bare (111)-oriented palladium surface, surface Pd atom (bonded to H and 9 Pd; level with the adsorbate-free surface's top heavy atom; one of 6 alike) beside reacted SiH3(NiPr2) (split into C6H14NSi (on Pd) and 3 × H (on Pd)), surface coverage 0.95 nm⁻²
functional: r2SCAN ΔSCF on r2SCAN+rVV10 geometries
remark: its lab check passed, but had no case like this; other products may be lower
Pd 3d5/2 core-level binding energy relative to EF (calibrated against one experimental peak): 335.13 eV
Pd 3d5/2 chemical shift referenced to the substrate's own Pd 3d5/2 line: 0.04 eV
initial-state component of the Pd 3d5/2 binding energy shift with respect to the substrate line: -0.26 eV
screening component of the substrate-referenced palladium 3d5/2 binding-energy shift: 0.30 eV